LAK on r2SCAN geometries gives a Ga atom (bonded to 5 O at 1.84 to 1.99 Å) in amorphous indium gallium zinc oxide with an atomic ratio of In:Ga:Zn = 5:1:3 (quenched sample no. 5, free of defects) (remark: such values missed their lab check; a learned potential made the glass; the sign means little, as η is near 1) a C_Q(⁷¹Ga) of -10.6 MHz. HSE06 predicts that polar orthorhombic (Pca21) ZrO2 with Ba on 3.12% of the cation sites and Mo on 3.12% of the cation sites (fully relaxed, single Zr30BaMoO64 SQS) (remark: not checked against measurements) has a calculated energy band gap (counting any defect levels) of 3.4 eV. harmonic transition-state theory on rev-vdW-DF2 gives AlCl3* + CuI* → AlCl3I* + Cu* over Al/Cu-terminated η2-CuAl(001), axes labelled so that b < c < a (remark: this method missed its lab check on barriers; the barrier may be too low, as DFT didn't follow the whole path) a log10 of the forward rate constant in site⁻¹ s⁻¹ at 200 °C and unit coverages of -4.1, a log10 of the forward rate constant in site⁻¹ s⁻¹ at 300 °C and unit coverages of -1.2, a log10 of the forward rate constant in site⁻¹ s⁻¹ at 400 °C and unit coverages of 0.8 and a log10 of the reverse reaction rate per site in s⁻¹ at unit coverages and 300 °C of 4.7. ωB97X-D3(BJ) gives the product complex of the gas-phase silylation Ni(EtCp)2 + SiH4 → Ni(EtCp)(SiH3) + EtCpH (triplet; EtCpH: 1-ethylcyclopentadiene) a molar entropy at 298 K and 1 bar referenced to the isolated reactants of -129.0 J/(mol K), an overall charge on the first reactant's atoms by Hirshfeld (stockholder) partitioning of 0.20 e and a net spin population on the first reactant fragment of 1.87.